crystal	symmetry	theory	holes' deformation potential [eV]
LiI	P63mc	strained cells' levels (r2SCAN, without spin-orbit coupling)	1.6